Simulation summary

With r2SCAN+rVV10, we obtain for tetragonal YNbSn(100) surface (P4/nmm) (4.2 Å thick layer) a surface energy γ of 1.7 J/m^2.

Calculations on hexagonal TiMo₂TaS₈ (P-6m2) with DFT (LDA) yield a DOS within ~0.4 eV of E_F of 0.297 states/eV per atom.

With OFR2, we obtain for a neutral platinum-site vacancy (V(Pt)) in monoclinic Rh₃PtGa₂ (P2/m) (24-atom simulation cell) a DOS within ~0.4 eV of E_F of 0.761 states/eV per atom.

Calculations on arsenopyrite-type FeAsTe with WC yield a calculated minimum direct band gap of 0.719 eV.

With DFT (LDA), we obtain for Ti₂GaC MAX phase(10-10) surface (5.3 Å thick layer) (remark: doubtful: it includes the strain energy of another functional's geometry) a surface energy γ of 2.8 J/m^2.

With BLYP, we obtain for rhombohedral La₈Ir₃(0001) surface (R-3) (12.2 Å thick layer) an E_vac − E_F of 1.3 eV.

With DFT (LDA), we obtain for tetragonal Zn₃Se₂Te(100) surface (I-4m2) (6.1 Å thick layer) (remark: doubtful: it includes the strain energy of another functional's geometry) a surface energy γ of 0.5 J/m^2.

Calculations on monoclinic Na₂Li₂ZrS₄ (C2/m) with mBJ yield a calculated energy band gap of 2.1 eV.

With r2SCAN+D3(BJ), we obtain for a sheet of LiC12 (P6/mmm) (2 layers) a calculated energy band gap of 0.0 eV. Experiment gives bulk LiC12 (P6/mmm) a band gap of 0 eV (a metal, no gap).

Calculations on orthorhombic AgCuAu₂Sn₂ (Cmme) with r2SCAN+D3(BJ)+SOC yield a calculated energy band gap of 0.0 eV.

With HSE06+D3, we obtain for a 2D form of rhombohedral HfSn₂Se₆ (R-3) (2-layer stack) an average nearest-neighbor distance ⟨d_NN⟩ of 2.691 angstrom, a vertical height h between the lowest and highest atoms of 9.558 angstrom and an average layer-to-layer distance of 6.431 angstrom.

With N12, we obtain for tetragonal Sc₄RuCo(100) surface (I422) (9.4 Å thick layer) an E_vac − E_F of 2.3 eV.